DFT results

According to r²SCAN, Ca2SnBi [P4/mmm] has a lattice constant a of 5.130 Å, a lattice constant c of 4.462 Å, a density of 5.768 g/cm³, a mean distance to the nearest neighbour of 3.399 Å and a mean distance from Ca to its 12 nearest neighbours of 3.475 Å.

At the r2SCAN+D3(BJ) level, Mg2SiO4 [P-3m1] (+2.4% uniaxial strain along [1-100]) shows a static dielectric constant of 7.7. In the lab, unstrained Mg2SiO4 (forsterite, Pnma) shows a static permittivity of 6.2 (298 K).

According to HSE06, Ta₄Nb₃ [No. 191] has a bulk modulus of 195 GPa.

According to PBEsol, Ti₄MoPd [No. 123] has a calculated band gap of 0.00 eV.

According to r²SCAN, ordered AlP₀.₈₇₅As₀.₁₂₅ [No. 156] (remark: without LO-TO splitting) has a highest zone-center phonon of 487 cm-1.

According to HSE06, ZrAg₃ [No. 194] has a density of states within about 0.2 eV of the Fermi level of 0.620 states/eV per atom, an elastic constant C11 of 100.5 GPa, an elastic constant C12 of 129.5 GPa, an elastic constant C13 of 69.74 GPa, an elastic constant C33 of 189.1 GPa and an elastic constant C44 of 38.45 GPa.

At the r²SCAN level, Cd₆S₄SeTe [No. 156] shows a calculated band gap of 0.21 eV.

At the PET-OMat-S (machine-learned potential) level, Ba₂TaMnO₆ [No. 225] (remark: not the ground state) shows a volume of 13.9 Å³/atom.